Computed values

Within DFT (LDA), the (010) surface of orthorhombic MgSiN2 in Pna21 (9.7 Å film) is found to have a conduction band minimum below the vacuum level of 2.67 eV.
Within SevenNet-l3i5 (machine-learned potential), magnesium metagermanate ilmenite(11-20) surface (9.9 Å thick) is found to have a surface formation energy of 1.30 J/m2.
A (0001) film of WSi2 (about 9 Å thick) was studied in DFT-PBEsol, where its WF equals 4.33 eV.
CaInAl2As in No. 156 was studied in DFT-PBE, where its cell length a equals 4.379 Å, its lattice parameter c equals 7.397 Å, its mass density equals 3.837 g cm⁻³, its average distance from each atom to its closest neighbor equals 2.774 Å and its shortest interatomic distance equals 2.685 Å.
ordered AlAs0.75P0.25 in No. 186 was studied in DFT-PBEsol (remark: doubtful), where its me* equals 0.31 m0.
gallium(III) nitride was studied in DFT-PBE, where its static dielectric constant κ equals 11.0. Experimentally, it has a static permittivity of 9 (hexagonal, 298 K).
The (110) surface of PdAu in Pm-3m (11.4 Å film) was studied in rev-vdW-DF2, where its WF equals 5.58 eV.
Within DFT-PBE, orthorhombic platinum silicide(010) surface in No. 62 (9.1 Å thick) is found to have an average distance from each atom to its closest neighbor of 2.396 Å, a distance between the top and bottom atomic planes of the slab of 7.216 Å and a shortest interatomic distance of 2.355 Å.
Within DFT-PBEsol, Y3InP2N2 in No. 123 (remark: doubtful: the cell and its end members may not have kept one structure) is found to have an excess enthalpy over a mechanical mixture of Pm-3m Y3InN4 and Pm-3m Y3InP4 of 320.5 meV atom⁻¹.
Within DFT-PBEsol, a Sb-for-Sn substitution in ordered Sn0.125Ge0.875 in No. 25 (site fraction 1/4) (remark: doubtful: it includes the strain energy of another functional's geometry) is found to have a substitution energy of 0.60 eV.
Within AM05, HgTiN2 in No. 156 is found to have a formation energy from the elements of -0.52 eV atom⁻¹.
A neutral S vacancy (next to 3 Sn) in TiSnS4 in P-3m1 (24-atom cell) was studied in r²SCANh, where its calculated largest gap near EF equals 0.974 eV and its calculated HOMO-LUMO gap equals 0.974 eV.